Computed values

Ga6Se3TeS2, 2D sheet; PW91; calculated band gap: 2.39 eV
Hg2SSe (10-10) surface [P63mc], slab thickness = 7.5 Å; HSE06 hybrid DFT; ionization energy: 5.99 eV
ScGaO3 [R3c], N atom occupying an O lattice site (NO), with 8.33% nitrogen; DFT (PBE); lattice constant a: 5.240 Å; lattice constant c: 14.04 Å; mean distance from the doped site to its 4 nearest neighbours: 2.144 Å; change in volume per atom: 1.409 %
Sn2GeSiO8 [P2]; HSE06 hybrid DFT; calculated widest gap near the Fermi level: 3.900 eV; calculated gap between filled and empty levels: 3.900 eV